Relaxed structures from a DFT study of interstitial Be at the B core of the 90° Shockley partial in BAs (F-43m)

They can include metastable forms and reference structures, such as a clean host or a free molecule. Learned potentials proposed many of the starting structures, and made any amorphous part.

The defect in the dipole's cell (As288B288Be, charge +2), relaxed in r2SCAN:
577
Lattice="16.5858 -16.6472 0.0114 18.557 16.6472 -0.0169 0 0 13.5337" pbc="T T T"
As 17.321 -14.202 0.017
B 19.231 -13.487 0.012
As 13.286 -11.443 0.014
As 19.147 -11.417 0.011
B 15.237 -10.738 0.015
B 21.063 -10.696 0.004
As 9.282 -8.685 0.014
As 15.203 -8.657 0.012
As 21.038 -8.643 0.006
B 17.161 -7.965 0.011
As 17.181 -5.89 0.011
As 22.987 -5.911 0.002
B 24.934 -5.258 0.019
B 7.258 -5.184 0.007
B 13.267 -5.181 0.008
B 19.144 -5.201 0.008
As 24.967 -3.207 0.029
As 13.35 -3.095 0.008
As 19.227 -3.128 0.009
B 3.214 -2.431 0.018
B 15.362 -2.416 0.009
B 21.198 -2.448 0
As 2.98 -0.34 0.047
As 15.583 -0.343 0.019
B 0.979 0.359 0.025
B 6.738 0.406 0.047
B 17.565 0.352 0.003
As 17.794 2.424 0.009
As 29.997 2.375 0.014
As 12.047 2.548 0.027
B 25.823 3.012 0.034
B 19.784 3.118 0.006
B 31.937 3.127 0.007
B 13.992 3.172 0.014
As 25.848 5.13 0.014
As 14.071 5.224 0.01
As 19.889 5.193 0.006
B 27.839 5.841 0.003
B 16.017 5.899 0.007
B 21.872 5.873 0.008
As 10.251 7.979 -0.005
As 16.051 7.961 0.006
As 21.904 7.959 0.004
B 12.19 8.636 0.015
B 23.875 8.649 0.009
B 17.993 8.657 0.002
As 12.183 10.676 0.032
As 17.975 10.728 -0.001
As 23.858 10.745 -0.001
B 14.105 11.372 -0.005
B 19.914 11.43 -0.002
As 19.835 13.506 -0.003
B 15.943 14.178 -0.01
B 26.909 -2.583 0.108
B 11.603 0.56 0.3
As 27.216 -0.588 0.411
B 9.948 0.515 0.962
As 29.492 -0.558 1.541
As 9.277 2.614 1.546
B 10.284 -5.145 1.65
As 10.318 -3.03 1.592
B 7.354 5.981 1.639
As 14.406 -14.214 1.707
B 16.33 -13.498 1.709
As 16.234 -11.427 1.705
As 22.031 -11.38 1.688
B 12.256 -10.786 1.705
B 18.169 -10.727 1.703
As 12.238 -8.676 1.698
As 18.136 -8.656 1.701
As 23.928 -8.637 1.676
B 8.291 -7.974 1.707
B 14.212 -7.972 1.705
B 20.077 -7.959 1.699
B 25.874 -8 1.696
As 25.874 -5.972 1.705
As 8.293 -5.851 1.694
As 14.233 -5.879 1.706
As 20.096 -5.895 1.699
B 16.215 -5.196 1.705
B 22.045 -5.216 1.696
As 22.113 -3.15 1.697
As 4.236 -3.111 1.714
As 16.3 -3.116 1.708
B 29.704 -2.583 1.695
B 24.066 -2.491 1.713
B 6.205 -2.391 1.725
B 12.399 -2.363 1.685
B 18.288 -2.427 1.7
As 18.486 -0.354 1.69
As 24.239 -0.408 1.681
B 20.487 0.342 1.667
B 33.229 0.348 1.68
B 14.711 0.367 1.721
As 14.904 2.441 1.703
As 20.745 2.411 1.689
As 3.622 2.473 1.7
B 28.871 2.98 1.702
B 16.866 3.127 1.701
B 22.78 3.074 1.691
B 5.501 3.211 1.677
B 11.178 3.287 1.705
As 28.828 5.116 1.693
As 16.965 5.198 1.698
As 22.858 5.165 1.695
As 11.194 5.307 1.699
B 24.859 5.829 1.715
B 13.138 5.927 1.701
B 18.928 5.891 1.696
As 24.877 7.949 1.701
As 13.155 7.969 1.706
As 18.965 7.966 1.695
B 15.088 8.652 1.697
B 20.925 8.66 1.694
As 15.072 10.709 1.696
As 20.908 10.743 1.692
B 16.994 11.416 1.691
B 22.865 11.449 1.693
As 16.919 13.484 1.684
B 18.83 14.199 1.686
As 18.614 16.29 1.691
B 27.806 -5.32 1.754
As 27.801 -3.292 1.798
As 5.979 -0.296 1.81
As 12.753 -0.292 1.759
B 3.916 0.404 1.755
As 26.738 2.312 1.775
B 26.195 0.283 1.938
Be 8.303 0.63 2.221
As 9.974 -0.365 3.175
B 9.415 -2.381 3.322
As 32.278 -0.385 3.34
B 23.305 0.305 3.343
B 30.236 0.309 3.314
B 8.311 3.348 3.299
As 8.32 5.353 3.325
As 17.325 -14.2 3.4
B 19.232 -13.481 3.405
As 13.281 -11.451 3.395
As 19.145 -11.417 3.396
B 15.235 -10.744 3.396
B 21.064 -10.712 3.39
As 9.28 -8.689 3.397
As 15.203 -8.662 3.395
As 21.035 -8.657 3.389
B 11.251 -7.963 3.386
B 17.161 -7.969 3.393
B 22.966 -7.975 3.377
As 17.182 -5.893 3.393
As 22.972 -5.937 3.386
As 11.263 -5.847 3.372
B 24.915 -5.316 3.391
B 13.257 -5.168 3.399
B 19.143 -5.202 3.391
B 7.311 -5.131 3.396
As 24.93 -3.297 3.397
As 30.643 -3.209 3.406
As 13.321 -3.073 3.411
As 19.226 -3.13 3.389
As 7.297 -2.997 3.396
B 3.197 -2.433 3.396
B 15.348 -2.41 3.405
B 21.188 -2.445 3.385
As 21.352 -0.37 3.371
As 2.963 -0.34 3.408
As 15.563 -0.337 3.44
B 0.988 0.362 3.385
B 17.571 0.353 3.407
As 17.801 2.425 3.393
As 23.715 2.363 3.413
As 29.965 2.383 3.374
As 12.037 2.486 3.388
As 6.436 2.611 3.399
B 13.986 3.144 3.394
B 19.792 3.116 3.385
B 31.925 3.116 3.375
As 25.842 5.124 3.433
As 14.066 5.21 3.392
As 19.894 5.194 3.386
B 27.839 5.833 3.394
B 16.015 5.891 3.389
B 21.879 5.876 3.386
B 10.25 5.981 3.383
As 10.253 8.004 3.389
As 16.048 7.955 3.387
As 21.914 7.968 3.384
B 12.197 8.641 3.402
B 17.99 8.654 3.386
B 23.89 8.666 3.388
As 12.191 10.672 3.421
As 17.972 10.725 3.383
As 23.885 10.777 3.382
B 14.104 11.383 3.395
B 19.909 11.426 3.382
As 19.827 13.5 3.376
B 15.94 14.18 3.374
B 26.827 -2.594 3.506
B 11.868 0.407 3.452
B 25.813 3.006 3.476
B 6.927 0.61 3.644
As 26.514 -0.592 3.812
B 8.618 0.578 4.412
As 24.226 -0.565 4.928
As 9.193 2.55 4.931
B 33.221 0.347 5.043
B 7.359 5.976 5.044
As 14.391 -14.218 5.086
B 16.322 -13.505 5.091
As 16.229 -11.431 5.09
As 22.028 -11.372 5.093
B 12.281 -10.753 5.087
B 18.165 -10.732 5.089
As 12.254 -8.66 5.079
As 18.131 -8.662 5.087
As 23.932 -8.635 5.071
B 8.288 -7.978 5.09
B 14.221 -7.963 5.085
B 20.071 -7.968 5.082
B 25.873 -7.982 5.09
As 25.874 -5.952 5.097
As 8.292 -5.859 5.088
As 14.242 -5.878 5.085
As 20.086 -5.908 5.083
B 27.81 -5.305 5.124
B 10.28 -5.156 5.076
B 16.221 -5.195 5.085
B 22.03 -5.239 5.077
As 22.082 -3.19 5.078
As 4.223 -3.123 5.079
As 16.31 -3.119 5.088
As 10.31 -3.05 5.069
B 24.023 -2.578 5.074
B 29.663 -2.507 5.086
B 6.167 -2.377 5.073
B 12.352 -2.361 5.126
B 18.296 -2.425 5.083
As 18.498 -0.352 5.092
As 29.481 -0.413 5.053
As 5.822 -0.289 5.142
B 20.476 0.348 5.071
B 3.861 0.384 5.096
B 14.601 0.372 5.149
As 14.892 2.441 5.096
As 20.732 2.417 5.083
As 3.623 2.47 5.086
B 16.864 3.123 5.083
B 22.749 3.096 5.083
B 28.953 3.084 5.094
B 5.499 3.23 5.105
B 11.135 3.187 5.067
As 11.177 5.247 5.067
As 16.965 5.197 5.082
As 22.847 5.179 5.083
As 28.878 5.171 5.082
B 13.124 5.903 5.083
B 18.929 5.887 5.078
B 24.845 5.852 5.1
As 13.149 7.953 5.089
As 18.965 7.963 5.077
As 24.871 7.959 5.085
B 15.087 8.638 5.079
B 20.924 8.655 5.077
As 15.075 10.693 5.077
As 20.906 10.737 5.072
B 16.994 11.416 5.074
B 22.859 11.441 5.072
As 16.924 13.488 5.068
B 18.838 14.2 5.069
As 18.63 16.292 5.055
As 27.799 -3.274 5.159
As 26.986 2.346 5.164
As 12.531 -0.27 5.262
B 27.531 0.306 5.326
As 8.67 -0.271 6.422
B 9.138 -2.341 6.667
As 21.431 -0.378 6.729
As 32.357 -0.377 6.744
B 23.483 0.305 6.7
B 30.415 0.305 6.713
As 23.753 2.372 6.745
B 8.341 3.263 6.668
As 8.321 5.293 6.718
As 17.323 -14.203 6.785
B 19.232 -13.491 6.789
As 13.286 -11.444 6.782
As 19.148 -11.419 6.781
B 15.237 -10.738 6.783
B 21.062 -10.695 6.779
As 9.282 -8.685 6.784
As 15.203 -8.657 6.78
As 21.038 -8.642 6.776
B 11.257 -7.974 6.771
B 17.16 -7.965 6.779
B 22.973 -7.955 6.764
As 11.278 -5.871 6.758
As 17.181 -5.889 6.779
As 22.987 -5.909 6.772
B 24.934 -5.258 6.787
B 7.257 -5.178 6.775
B 13.268 -5.182 6.777
B 19.144 -5.201 6.776
As 24.967 -3.207 6.797
As 30.644 -3.226 6.761
As 7.192 -3.085 6.769
As 13.352 -3.097 6.783
As 19.227 -3.128 6.777
B 3.218 -2.429 6.785
B 15.363 -2.417 6.778
B 21.198 -2.448 6.768
As 3.003 -0.338 6.816
As 15.586 -0.343 6.795
B 0.994 0.358 6.786
B 6.742 0.406 6.824
B 17.566 0.352 6.773
As 17.795 2.424 6.777
As 29.997 2.375 6.781
As 6.485 2.498 6.771
As 12.068 2.557 6.797
B 25.823 3.012 6.801
B 19.784 3.119 6.773
B 31.937 3.127 6.775
B 14.004 3.181 6.778
As 25.848 5.13 6.782
As 14.079 5.23 6.778
As 19.889 5.193 6.773
B 27.839 5.841 6.771
B 16.022 5.904 6.773
B 21.872 5.874 6.775
B 10.248 5.952 6.756
As 10.252 7.982 6.762
As 16.054 7.964 6.773
As 21.905 7.96 6.772
B 12.192 8.639 6.782
B 17.995 8.66 6.769
B 23.875 8.651 6.776
As 12.184 10.678 6.799
As 17.977 10.731 6.766
As 23.859 10.747 6.768
B 14.106 11.373 6.762
B 19.916 11.432 6.765
As 19.839 13.508 6.763
B 15.944 14.179 6.757
B 26.909 -2.583 6.875
B 11.611 0.574 7.065
As 27.216 -0.588 7.179
B 9.957 0.573 7.753
As 29.492 -0.558 8.308
As 9.328 2.546 8.294
As 23.931 -8.643 8.445
B 10.282 -5.131 8.417
As 10.31 -3.012 8.362
As 24.239 -0.408 8.448
B 20.486 0.343 8.435
B 33.235 0.347 8.444
B 7.358 5.973 8.409
As 14.406 -14.215 8.474
B 16.331 -13.5 8.477
As 16.234 -11.428 8.472
As 22.036 -11.39 8.457
B 12.256 -10.787 8.473
B 18.169 -10.728 8.471
As 12.238 -8.677 8.467
As 18.136 -8.657 8.469
B 8.29 -7.969 8.475
B 14.212 -7.972 8.473
B 20.076 -7.959 8.467
B 25.874 -8.001 8.463
As 25.875 -5.973 8.473
As 14.233 -5.878 8.475
As 20.096 -5.895 8.467
As 8.292 -5.843 8.463
B 27.806 -5.32 8.522
B 16.215 -5.195 8.473
B 22.045 -5.215 8.464
As 4.243 -3.107 8.48
As 16.3 -3.116 8.477
As 22.113 -3.149 8.465
B 29.704 -2.583 8.462
B 24.066 -2.491 8.481
B 6.198 -2.367 8.491
B 12.391 -2.355 8.451
B 18.288 -2.426 8.468
As 18.486 -0.353 8.46
As 12.736 -0.285 8.536
B 3.963 0.38 8.523
B 14.7 0.367 8.493
As 26.738 2.312 8.542
As 14.902 2.442 8.472
As 20.744 2.411 8.457
As 3.634 2.458 8.468
B 28.871 2.98 8.469
B 16.864 3.127 8.469
B 22.78 3.075 8.459
B 5.509 3.202 8.451
B 11.177 3.311 8.454
As 28.828 5.116 8.461
As 16.965 5.198 8.465
As 22.857 5.166 8.463
As 11.205 5.314 8.462
B 24.859 5.83 8.482
B 13.143 5.938 8.466
B 18.927 5.891 8.464
As 13.16 7.974 8.473
As 18.965 7.967 8.462
As 24.877 7.951 8.468
B 15.091 8.657 8.464
B 20.924 8.661 8.461
As 15.075 10.711 8.463
As 20.909 10.744 8.459
B 16.996 11.418 8.458
B 22.864 11.453 8.46
As 16.922 13.486 8.45
B 18.833 14.2 8.452
As 18.623 16.291 8.455
As 27.801 -3.293 8.565
As 6.026 -0.269 8.616
B 26.195 0.283 8.705
As 9.851 -0.243 9.784
B 8.341 3.288 10.011
B 22.967 -7.978 10.142
As 11.26 -5.839 10.136
B 9.401 -2.302 10.059
As 21.353 -0.369 10.138
As 32.281 -0.385 10.105
B 23.305 0.305 10.11
B 30.238 0.309 10.08
As 29.966 2.382 10.141
As 12.027 2.483 10.14
B 31.925 3.116 10.142
As 8.328 5.309 10.077
B 10.249 5.973 10.144
As 17.972 10.725 10.149
As 23.886 10.781 10.148
B 19.909 11.426 10.148
As 19.828 13.5 10.143
B 15.941 14.18 10.14
As 17.328 -14.203 10.166
B 19.235 -13.487 10.166
As 13.281 -11.452 10.162
As 19.147 -11.421 10.161
B 15.234 -10.744 10.162
B 21.066 -10.715 10.154
As 9.28 -8.687 10.164
As 15.203 -8.662 10.162
As 21.036 -8.66 10.155
B 11.25 -7.959 10.153
B 17.16 -7.969 10.16
As 17.182 -5.893 10.16
As 22.973 -5.939 10.153
B 24.915 -5.317 10.158
B 13.254 -5.163 10.166
B 19.143 -5.201 10.158
B 7.308 -5.116 10.162
As 24.93 -3.298 10.164
As 30.643 -3.21 10.173
As 13.315 -3.067 10.174
As 19.226 -3.13 10.157
As 7.297 -2.978 10.154
B 3.197 -2.434 10.162
B 15.344 -2.408 10.172
B 21.188 -2.444 10.153
As 2.969 -0.342 10.17
As 15.557 -0.336 10.207
B 0.994 0.359 10.151
B 11.789 0.399 10.206
B 17.567 0.354 10.176
As 17.797 2.425 10.161
As 23.715 2.363 10.18
As 6.462 2.566 10.152
B 25.813 3.006 10.243
B 13.975 3.144 10.16
B 19.79 3.116 10.153
As 25.842 5.125 10.199
As 14.064 5.209 10.157
As 19.893 5.194 10.153
B 27.839 5.834 10.161
B 16.012 5.891 10.156
B 21.879 5.877 10.153
As 10.252 7.997 10.155
As 16.048 7.955 10.154
As 21.913 7.969 10.151
B 12.195 8.638 10.168
B 17.99 8.654 10.153
B 23.89 8.669 10.155
As 12.19 10.67 10.188
B 14.104 11.383 10.162
B 26.827 -2.595 10.273
B 6.921 0.572 10.441
As 26.514 -0.592 10.578
B 8.566 0.581 11.126
As 24.227 -0.565 11.694
As 9.185 2.53 11.685
As 12.253 -8.658 11.845
As 23.934 -8.645 11.831
B 20.071 -7.969 11.847
As 8.291 -5.852 11.849
As 14.241 -5.876 11.85
As 20.086 -5.909 11.849
B 22.031 -5.239 11.843
B 10.275 -5.136 11.833
As 22.083 -3.191 11.844
As 4.221 -3.126 11.846
As 10.299 -3.017 11.805
B 24.023 -2.578 11.84
B 6.157 -2.374 11.842
B 18.296 -2.425 11.85
As 29.481 -0.414 11.819
B 20.476 0.348 11.838
B 33.221 0.346 11.81
As 20.731 2.418 11.849
As 3.626 2.465 11.846
B 22.749 3.097 11.85
B 5.506 3.222 11.842
B 11.122 3.179 11.825
As 11.175 5.239 11.83
As 16.962 5.195 11.848
As 22.847 5.179 11.85
As 28.878 5.171 11.848
B 13.12 5.9 11.848
B 18.927 5.886 11.846
B 7.364 5.961 11.792
As 18.964 7.962 11.844
B 15.085 8.637 11.846
B 20.923 8.653 11.844
As 15.074 10.692 11.844
As 20.904 10.735 11.839
B 16.993 11.415 11.84
B 22.856 11.439 11.839
As 16.924 13.487 11.835
B 18.837 14.199 11.835
As 18.629 16.291 11.82
As 14.391 -14.218 11.853
B 16.323 -13.505 11.856
As 16.229 -11.432 11.855
As 22.031 -11.38 11.853
B 12.28 -10.753 11.853
B 18.165 -10.732 11.852
As 18.131 -8.662 11.852
B 8.288 -7.974 11.856
B 14.221 -7.962 11.851
B 25.873 -7.986 11.855
As 25.874 -5.955 11.864
B 27.81 -5.306 11.89
B 16.221 -5.195 11.851
As 27.8 -3.275 11.926
As 16.309 -3.119 11.853
B 29.663 -2.508 11.852
B 12.341 -2.354 11.889
As 18.498 -0.352 11.857
As 5.79 -0.289 11.912
B 3.841 0.378 11.874
B 14.583 0.373 11.913
As 26.987 2.346 11.93
As 14.881 2.439 11.86
B 16.857 3.122 11.852
B 28.954 3.084 11.861
B 24.845 5.854 11.866
As 13.147 7.951 11.855
As 24.871 7.96 11.851
As 12.499 -0.268 12.001
B 27.531 0.306 12.092
As 8.665 -0.297 13.123
B 9.142 -2.355 13.437
B 8.323 3.269 13.409
B 11.256 -7.971 13.534
B 22.974 -7.958 13.524
As 11.276 -5.865 13.516
As 30.643 -3.227 13.527
As 7.191 -3.093 13.528
As 21.432 -0.378 13.495
As 32.356 -0.378 13.511
B 23.484 0.305 13.466
B 30.414 0.304 13.48
As 23.753 2.372 13.511
As 6.471 2.505 13.525
As 8.315 5.299 13.479
B 10.247 5.946 13.519
